{"formula": "Rb2NiO2", "sg": "I4/mmm", "xc": "r2SCAN meta-GGA", "shear modulus [GPa]": 13, "Young's modulus (Y) [GPa]": 34}
{"formula": "TaPd5", "sg": "C2/m", "xc": "r2SCAN meta-GGA", "shear modulus [GPa]": 80, "Young's modulus (Y) [GPa]": 213}
{"formula": "NiAsSe", "sg": "No. 198", "xc": "r2SCAN meta-GGA", "shear modulus [GPa]": 62, "Young's modulus (Y) [GPa]": 157}
{"formula": "tetragonal chromium monoboride", "xc": "DFT (PBEsol)", "shear modulus [GPa]": 245, "Young's modulus (Y) [GPa]": 586}
{"formula": "Mn3NiY4O12", "sg": "No. 2", "xc": "r2SCAN+U", "shear modulus [GPa]": 81, "Young's modulus (Y) [GPa]": 212}
{"formula": "Ta5Sb4", "sg": "No. 87", "xc": "r2SCAN+rVV10", "shear modulus [GPa]": 64, "Young's modulus (Y) [GPa]": 162}
{"formula": "Ru19Er5P12", "sg": "No. 189", "xc": "r2SCAN meta-GGA", "shear modulus [GPa]": 94, "Young's modulus (Y) [GPa]": 247}
{"formula": "Pd5FeAs", "sg": "No. 123", "xc": "r2SCAN meta-GGA", "shear modulus [GPa]": 67, "Young's modulus (Y) [GPa]": 178}
{"formula": "Th5PSe4", "sg": "No. 139", "xc": "r2SCAN+rVV10", "shear modulus [GPa]": 35, "Young's modulus (Y) [GPa]": 96}
{"formula": "H12O4AgHfF12", "sg": "No. 2", "xc": "r2SCAN+rVV10", "shear modulus [GPa]": 10, "Young's modulus (Y) [GPa]": 25}
{"formula": "Nb48Si15Sb", "sg": "No. 1", "xc": "r2SCAN meta-GGA", "shear modulus [GPa]": 75, "Young's modulus (Y) [GPa]": 198}
{"formula": "MoTe6O6F30", "sg": "No. 2", "xc": "r2SCAN+rVV10", "shear modulus [GPa]": 13, "Young's modulus (Y) [GPa]": 31}
{"formula": "Ru3Ta", "sg": "No. 194", "xc": "r2SCAN meta-GGA", "shear modulus [GPa]": 92, "Young's modulus (Y) [GPa]": 251}
{"formula": "GaNaCs2F6", "sg": "No. 166", "xc": "r2SCAN+rVV10", "shear modulus [GPa]": 22, "Young's modulus (Y) [GPa]": 56}
{"formula": "AgMg11Ba", "sg": "No. 12", "xc": "r2SCAN meta-GGA", "shear modulus [GPa]": 20, "Young's modulus (Y) [GPa]": 52}
{"formula": "Pd8Au2Hg", "sg": "C2/m", "xc": "r2SCAN meta-GGA", "shear modulus [GPa]": 36, "Young's modulus (Y) [GPa]": 101}